DFT results

DFT (PBEsol) gives the (O$_{i}$ + O$_{i}$) complex in Ge (germanium) (experimental lattice parameters, charge state 0, Cs symmetry) an O–Ge separation averaged over 2 neighbours of the defect's other oxygen atom (64-site supercell, single-k-point sampling) of 1.804 angstrom and a mean O–Ge distance (one O of the defect pair to 2 Ge neighbours, 64-site cell, 1 k-point) of 1.801 angstrom.